Calculations on Pb2AlTaO6 (P4/mmm) (P4/mmm order with 33% unlike pairs) with HSE06 yield a calculated band gap of 2.56 eV.
Calculations on MgK2Cl2I2 (I4/mmm, No. 139) (under 0.5 GPa pressure) with r2SCAN yield a calculated band gap of 4.41 eV.
Calculations on hexachlorobenzene (C6Cl6) (+1% (100) biaxial strain, out-of-plane dimension fixed) with DD-PBE0 yield a calculated band gap of 6.18 eV.
Calculations on GeSiO4 (Cmmm, No. 65) with WC yield a calculated band gap of 3.30 eV.
With PBEsol, we obtain for CdAuY4 (P4/mmm, No. 123) a calculated band gap of 0.00 eV.
Calculations on NiPd2PtGe4 (Pm, No. 6) (+1.5% [001] uniaxial strain) with PBEsol yield a calculated band gap of 0.00 eV.
With B3LYP, we obtain for C2H4P4 (Cc, No. 9) a calculated band gap of 2.31 eV.
Calculations on PtCu5TaTi (Pmm2, No. 25) (-3.6% (001) biaxial strain) with HSE06 yield a calculated band gap of 0.00 eV.